Calculated properties

a mean-field microkinetic model on r²SCAN+rVV10//rev-vdW-DF2 (worse than guessing on published processes) run on Rh growth on Rh(111) by thermal ALD with alternating Rh(cod)(acac) and H2 exposures, doses: 10 Pa for 2 s then 100 Pa for 10 s, with 5 s purges, acac: acetylacetonate, cod: 1,5-cyclooctadiene (remark: this model missed its lab check; the model has no sink for the precursor's carbon, so any that stays limits growth; the slab's lower magnetic state isn't used) finished: low-temperature edge of the ALD window for temperatures scanned from 50 to 400 °C = 300 °C
a mean-field microkinetic model on optB88-vdW//rev-vdW-DF2 (worse than guessing on published processes) run on thermal ALD of ruthenium on the (0001) face of ruthenium by sequential exposure to Ru(p-cymene)(chd) and N2H4, doses: 10 Pa for 2 s then 100 Pa for 10 s, with 5 s purges, chd: 1,3-cyclohexadiene, cymene: p-cymene (remark: this model missed its lab check; the model has no sink for the precursor's carbon, so any that stays limits growth; near this end, the cycles swing, perhaps falsely, and their mean is taken) finished: low-temperature edge of the ALD window for temperatures scanned from 50 to 400 °C = 350 °C